Task: estimate the MS-PBEl result for Pb substituting for P (next to 2 P) in HgP2 (space group P43212) (1 in 32) (remark: doubtful: it includes the strain energy of another functional's geometry).
Answer: substitution energy 1.40 eV

Q: What does PBEsol+DMFT give for the neutral O vacancy (site 1 of 3) in BaMnO3 (barium manganese oxide) (space group R3m) (30-atom simulation cell)?
A: The largest lasting moment of a d shell in the paramagnet is 3.767 μB and the largest instantaneous moment of a d shell is 3.877 μB.